Computed values

Task: estimate the BEEF-vdW result for CoFe3 (No. 71).
Answer: net magnetization 2.35 μB/atom
As measured, CoFe3 (phase not stated) has a saturation moment per atom of 2.5 μB (approximate peak value of Fe-Co alloys near this composition).

Task: estimate the HSE12 result for rutile VO2 (P42/mnm).
Answer: largest local magnetic moment (spin contribution) 0.887 μB